Q: What does HSE06 ΔSCF on r2SCAN+rVV10 geometries give for a C atom (in C2H3O2; bonded to 3 H and C) of reacted acetic acid (split into C2H3O2 (on Hf) and H (on O)) on clean surface of HfO2 in the amorphous phase (adsorbate coverage of 0.84 per nm²) (remark: not checked against measurements; one small patch, and a learned potential made the glass; other products may be lower)?
A: The C 1s binding energy minus that of C bonded to 3 H and C in gaseous AcOH is -1.02 eV.